Simulation summary

HSE06 gives CrRh3O6 (P21/c) a formation enthalpy of -1.25 eV atom⁻¹.
r2SCAN+rVV10 predicts that F2NP (Cmc21, No. 36) has a magnetization M of 0.00 Bohr magnetons per atom.
r2SCAN predicts that Co4GeMn2P (P4/mmm, No. 123) has a mean atomic volume of 11.2 Å^3/atom.
r2SCAN gives Cr6Ge6HfTi5 (P21/m, No. 11) a mean atomic volume of 15.5 Å^3/atom.
r2SCAN predicts that the (100) surface of V3PdAu2 (Pmmn) has an E_surf of 1.56 J/m^2.
r2SCAN+U+rVV10 gives CoSbO2(PO4) (P1) a mean atomic volume of 11.3 Å^3/atom.
r2SCAN predicts that AuCa (Cmcm, No. 63) has an incompressibility of 53 GPa.
r2SCAN+U predicts that B2CoCuO5 (P42/mcm, No. 132) has a formation enthalpy of -1.77 eV atom⁻¹.
r2SCAN predicts that CaFe3Sn4 (Fmmm, No. 69) has a formation enthalpy of -0.09 eV atom⁻¹.
r2SCAN gives TiMo4Ga2 (Pmm2) a formation energy with respect to competing phases of 3 meV per atom.
r2SCAN+rVV10 predicts that Mg3O2S (C2/m) has a mean atomic volume of 14.1 Å^3/atom.
r2SCAN predicts that SrHI (P4/nmm) has a formation enthalpy of -1.37 eV atom⁻¹.
r2SCAN predicts that NaCrN2 (I-42d) (no spin) has a crystal density of 3.25 g cm⁻³, a cohesive energy Ec of 4.00 eV atom⁻¹ and a total DOS at the Fermi energy of 0.501 per eV per atom.
r2SCAN+rVV10 gives CN2OZn2 (P-4m2, No. 115) a mean atomic volume of 12.3 Å^3/atom.
r2SCAN predicts that Bi6IrO12 (R-3) has a shear modulus G of 26 GPa and an E of 71 GPa.
r2SCAN gives CuFePt6 (Fm-3m, No. 225) a mean atomic volume of 14.5 Å^3/atom.